Relaxed structures from a DFT study of CHCCH adsorbed on Si-terminated CoSi2(111) precovered with 16.1 Si per nm²

They can include metastable forms and reference structures, such as a clean host or a free molecule. Learned potentials proposed many of the starting structures, and made any amorphous part.

A slab (C3Co36H2Si90), relaxed in rev-vdW-DF2 with the first 54 atoms held:
131
Lattice="11.3475 0 0 -5.6737 9.8272 0 0 0 30" pbc="T T F"
Si 0 2.184 6
Si 3.783 2.184 6
Si 7.565 2.184 6
Si -1.891 5.46 6
Si 1.891 5.46 6
Si 5.674 5.46 6
Si -3.782 8.735 6
Si 0 8.735 6
Si 3.783 8.735 6
Co 1.891 1.092 6.772
Co 5.674 1.092 6.772
Co 9.456 1.092 6.772
Co 0 4.368 6.772
Co 3.783 4.368 6.772
Co 7.565 4.368 6.772
Co -1.891 7.643 6.772
Co 1.891 7.643 6.772
Co 5.674 7.643 6.772
Si 0 0 7.544
Si 3.783 0 7.544
Si 7.565 0 7.544
Si -1.891 3.276 7.544
Si 1.891 3.276 7.544
Si 5.674 3.276 7.544
Si -3.783 6.552 7.544
Si 0 6.552 7.544
Si 3.783 6.552 7.544
Si 1.891 1.092 9.088
Si 5.674 1.092 9.088
Si 9.456 1.092 9.088
Si 0 4.368 9.088
Si 3.783 4.368 9.088
Si 7.565 4.368 9.088
Si -1.891 7.643 9.088
Si 1.891 7.643 9.088
Si 5.674 7.643 9.088
Co 0 0 9.861
Co 3.783 0 9.861
Co 7.565 0 9.861
Co -1.891 3.276 9.861
Co 1.891 3.276 9.861
Co 5.674 3.276 9.861
Co -3.783 6.552 9.861
Co 0 6.552 9.861
Co 3.783 6.552 9.861
Si 0 2.184 10.633
Si 3.783 2.184 10.633
Si 7.565 2.184 10.633
Si -1.891 5.46 10.633
Si 1.891 5.46 10.633
Si 5.674 5.46 10.633
Si -3.782 8.735 10.633
Si 0 8.735 10.633
Si 3.783 8.735 10.633
Si -1.864 3.26 12.184
Si 1.919 3.26 12.181
Si 5.699 3.254 12.183
Si -3.753 6.537 12.183
Si 0.035 6.542 12.186
Si 3.804 6.538 12.179
Si -5.647 9.811 12.181
Si -1.863 9.813 12.185
Si 1.911 9.804 12.185
Co 0.025 2.169 12.947
Co 7.586 2.16 12.944
Co 5.692 5.444 12.931
Co -1.859 5.454 12.943
Co -3.754 8.72 12.947
Co 3.802 8.721 12.945
Co 3.809 2.169 12.952
Co 1.919 5.445 12.955
Co 0.015 8.725 12.97
Si 1.908 1.081 13.706
Si 5.691 1.077 13.736
Si 9.482 1.076 13.706
Si 0.026 4.353 13.706
Si 3.794 4.354 13.716
Si 7.59 4.354 13.677
Si -1.871 7.635 13.737
Si 1.906 7.632 13.717
Si 5.687 7.639 13.694
Si 7.603 2.149 15.229
Si 0.02 2.172 15.247
Si 3.778 2.159 15.242
Si -1.837 5.449 15.229
Si 5.664 5.464 15.201
Si 3.789 8.726 15.243
Si -3.764 8.753 15.235
Si 1.915 5.45 15.257
Si 0.002 8.73 15.277
Co 7.592 4.365 16.01
Co 5.684 7.636 16.044
Co 1.908 1.082 16.064
Co 5.686 1.097 16.118
Co 9.474 1.078 16.059
Co 0.025 4.359 16.055
Co 3.811 4.353 16.094
Co -1.894 7.631 16.126
Co 1.898 7.638 16.059
Si 5.708 3.283 16.554
Si 7.56 6.535 16.551
Si -1.867 3.265 16.759
Si 1.905 3.263 16.791
Si 0.014 6.537 16.801
Si 3.791 6.55 16.785
Si -5.659 9.817 16.777
Si -1.888 9.822 16.82
Si 1.91 9.818 16.801
Si 7.578 4.307 18.292
Si 1.9 1.071 18.385
Si 9.477 1.056 18.382
Si 0.01 4.34 18.379
Si 3.779 4.354 18.426
Si 1.899 7.62 18.384
Si 5.688 7.619 18.353
Si 5.684 1.036 18.456
Si -1.875 7.604 18.474
Si 1.879 3.244 19.433
Si 5.675 3.242 19.36
Si 9.463 3.242 19.393
Si 0.043 6.506 19.446
Si 7.554 6.45 19.35
Si 3.787 6.553 19.412
Si -5.655 9.796 19.422
Si 1.928 9.778 19.446
Si -1.904 9.797 19.459
C 6.279 3.6 21.12
C 6.846 6.139 21.087
C 6.546 4.877 21.29
H 6.359 6.97 21.609
H 6.734 2.808 21.723
